Calculated properties

Within r²SCAN, the 6 Ga atoms in In-Ga-Zn oxide (amorphous, 5:1:6 metal atomic ratio) (defect-free, quenched sample 2) (remark: not checked against measurements; a learned potential made the glass) is found to have an initial-state ΔBE(Ga 1s), avg. of the 5 atoms bonded to 4 O vs. avg. of all Ga of -0.02 eV. Within r²SCAN, the 24 Ga atoms in amorphous In-Ga oxide (In:Ga = 2:1) (defect-free, quenched sample 1) (remark: not checked against measurements; a learned potential made the glass) is found to have an initial-state ΔBE(Ga 1s), avg. of the 15 atoms bonded to 4 O vs. avg. of all Ga of 0.06 eV and an initial-state ΔBE(Ga 1s), avg. of the 9 atoms bonded to 5 O vs. avg. of all Ga of -0.10 eV. The 24 Ga atoms in InGaZnO$_{4}$ (amorphous, low density, 5.53 g/cm³) (defect-free, quenched sample 4) was studied in r²SCAN (remark: not checked against measurements; a learned potential made the glass), where its initial-state ΔBE(Ga 1s), avg. of the 22 atoms bonded to 4 O vs. avg. of all Ga equals 0.02 eV. Within r²SCAN, the 36 Ga atoms in amorphous InGaO_x (In/Ga = 1/1) (defect-free, quenched sample 2) (remark: not checked against measurements; a learned potential made the glass) is found to have an initial-state ΔBE(Ga 1s), avg. of the 16 atoms bonded to 4 O vs. avg. of all Ga of 0.03 eV and an initial-state ΔBE(Ga 1s), avg. of the 19 atoms bonded to 5 O vs. avg. of all Ga of -0.01 eV. The 18 Ga atoms in In-Ga-Zn oxide (amorphous, 2:1:1 metal atomic ratio) (defect-free, quenched sample 4) was studied in r²SCAN (remark: not checked against measurements; a learned potential made the glass), where its initial-state ΔBE(Ga 1s), avg. of the 11 atoms bonded to 4 O vs. avg. of all Ga equals 0.00 eV and its initial-state ΔBE(Ga 1s), avg. of the 6 atoms bonded to 5 O vs. avg. of all Ga equals -0.02 eV. The 36 Ga atoms in In-Ga-Zn oxide (amorphous, 1:3:2 metal atomic ratio) (defect-free, quenched sample 7) was studied in r²SCAN (remark: not checked against measurements; a learned potential made the glass), where its initial-state ΔBE(Ga 1s), avg. of the 28 atoms bonded to 4 O vs. avg. of all Ga equals 0.01 eV and its initial-state ΔBE(Ga 1s), avg. of the 8 atoms bonded to 5 O vs. avg. of all Ga equals -0.02 eV.